beta-gallium oxide (space group C2/m, No. 12), pair made of a F substitutional on O and a missing O atom, in the lowest form on its migration path by DFT-r2SCAN (remark: a rival form or path lies close; not checked against measurements) → trace of the relaxation volume tensor for q = +1, E_F at the VBM -2.2 Å^3, charge-state +1 relaxation volume, Fermi level pinned to the conduction band edge 5.0 Å^3
excess oxygen atom in a-Ta4N, in one cell, at the highest saddle of the easiest endless path, with nearby atoms Ta 2.02, Ta 2.05, Ta 2.08, Ta 2.09 Å away by DFT-r2SCAN (remark: a learned potential made the glass) → Bader atomic charge q(O) -1.34 e, approximate V̄_O per atom 8.6 Å^3, displacement of the most displaced host atom (Ta) 0.24 Å
(MeCp)Ir(CHD)/H2O thermal ALD process for Ir on Ir(111), doses: 10 Pa for 2 s then 100 Pa for 10 s, with 5 s purges, chd: 1,3-cyclohexadiene by a mean-field microkinetic model on r2SCAN+rVV10//rev-vdW-DF2 (worse than guessing on published processes) (remark: this model missed its lab check; the model has no sink for the precursor's carbon, so any that stays limits growth; self-limited growth) → net Ir deposition per ALD cycle at 400 °C 1.9 atoms/nm²
surface dissociation step C2H2(ad) → 2 CH(ad) on tungsten(110) by RPBE//rev-vdW-DF2 → transition-state energy relative to the adsorbed reactant 1.09 eV, E_TS relative to the gas-phase reactant -2.75 eV